Computed values

formula	symmetry	functional	DOS near E$_F$ (about ±0.2 eV) [states/eV per atom]
Hf$_5$Te$_4$	I4/m	SOGGA	0.579